First-principles data

## Zn3GaAlSe6 (No. 146), F replacing Se, at (0, 0, 0.63) on Wyckoff site 3a, growth optimized to form this defect
r²SCAN with HSE06 band edges results
remark: further charges may be stable
formation energy at the VBM for charge state +1: 0.53 eV
formation energy at the VBM for charge state -1: 5.32 eV

## defect chalcopyrite ZnGa2S4, Cr replacing Zn, under the most favorable growth conditions for the defect
r²SCAN with HSE06 band edges results
formation energy at the VBM for charge state +3: 0.10 eV
formation energy at the VBM for charge state +2: -0.73 eV
formation energy at the VBM for charge state +1: -0.33 eV
formation energy at the VBM for charge state 0: 0.96 eV
formation energy at the VBM for charge state -1: 3.53 eV

## Zn2Sn2AsP3 (No. 5), vacancy on the Sn sublattice, under the most favorable growth conditions for the defect
r²SCAN with HSE06 band edges results
remark: further charges may be stable
formation energy at the VBM for charge state -4: 7.87 eV

## MgBe2Te3 (No. 9), Be antisite on the Mg site, under the most favorable growth conditions for the defect
r²SCAN+rVV10 with HSE06 band edges results
formation energy at the VBM for charge state 0: 0.03 eV
formation energy at the VBM for charge state -1: 3.64 eV
formation energy at the VBM for charge state -2: 6.08 eV

## Mg2Ga2SeS4 (P-3m1), Se on S's site, site 2d at 1/3 2/3 0.4, in the growth that favours it most
r²SCAN+rVV10 with HSE06 band edges results
formation energy at the VBM for charge state 0: -0.09 eV

## Sr2GeO4 (No. 14), Tb replacing Sr, crystallographic site 4e at (0.02, 0.0, 0.3), synthesis conditions most favoring the defect
r²SCAN with HSE06 band edges results
formation energy at the VBM for charge state +1: -2.90 eV
formation energy at the VBM for charge state -1: 6.31 eV

## Ba2Sc2(B2O5)(BO3)2 (No. 15), vacancy on the B sublattice, 8f site at (0.05, 0.33, 0.91), most favorable growth conditions for the defect
r²SCAN with HSE06 band edges results
formation energy at the VBM for charge state +2: 1.22 eV
formation energy at the VBM for charge state +1: 1.77 eV
formation energy at the VBM for charge state 0: 3.26 eV
formation energy at the VBM for charge state -1: 5.46 eV
formation energy at the VBM for charge state -2: 8.41 eV
formation energy at the VBM for charge state -3: 10.96 eV

## C16H14N4O6 (No. 14), F replacing O, Wyckoff 4e, x = 0.17, y = 0.14, z = 0.02, equilibrated with the competing phases the compound would decompose into
r²SCAN+rVV10 with HSE06 band edges results
formation energy at the VBM for charge state +1: 0.85 eV
formation energy at the VBM for charge state 0: 2.62 eV
formation energy at the VBM for charge state -1: 3.86 eV

## YMgInS4 (No. 74), Zn replacing In, under the most favorable growth conditions for the defect
r²SCAN with HSE06 band edges results
formation energy at the VBM for charge state +1: 1.12 eV
formation energy at the VBM for charge state 0: 1.51 eV
formation energy at the VBM for charge state -1: 2.06 eV

## Bi2AsS2 (No. 12), N replacing S, Wyckoff position 4i (0.47, 0, 0.76), at the chemical potential limit that most favours the defect
r²SCAN+rVV10 with HSE06 band edges results
formation energy at the VBM for charge state 0: 2.81 eV
formation energy at the VBM for charge state -1: 2.82 eV

## InGa3O6 (P-1), In on Ga's site, site 2i at 0.42 0.69 0.82, in the growth that favours it most
r²SCAN with HSE06 band edges results
formation energy at the VBM for charge state 0: 0.17 eV

## wurtzite ZnTe (P63mc), Zn on Te's site, in the growth that favours it most
r²SCAN+rVV10 with HSE06 band edges results
formation energy at the VBM for charge state +2: 1.40 eV
formation energy at the VBM for charge state +1: 2.04 eV
formation energy at the VBM for charge state 0: 2.72 eV
formation energy at the VBM for charge state -1: 3.98 eV
formation energy at the VBM for charge state -2: 5.70 eV
formation energy at the VBM for charge state -3: 8.36 eV